Computed values

When rhombohedral bismuth triiodide is calculated with derived from a calculation of effective masses (r2SCAN on HSE06+D3's structure, without spin-orbit coupling), the heavier-to-lighter carrier mean effective mass ratio (r2SCAN) is 1.98.

We ran derived from a calculation of effective masses (r2SCAN on HSE06+D3's structure, without spin-orbit coupling) on LuCl3 [R-3] and found that its heavier-to-lighter carrier mean effective mass ratio (r2SCAN) is 1.15.